| compound | system | functional | remark | activation barrier (from the adsorbed state) [eV] | transition-state energy (relative to the separated reactants) [eV] | reverse barrier [eV] | overall barrier (largest rise from any state to a later one) [eV] |
|---|---|---|---|---|---|---|---|
| GaAs(001)-β2(2×4), clean | reaction Si2H6(g) → SiH3* + SiH3* (dissociative adsorption; SiH3 goes to the Ga atom and SiH3 to the As atom) at a threefold atom at the trench's edge and the dimer atom that it bears (bare Ga and bare As), cell cross-section 2.55 nm² parallel to the surface | ωB97M-V//r2SCAN+rVV10 | r2SCAN+rVV10 missed its lab check on barriers | 1.69 | 1.02 | 2.27 | 1.69 |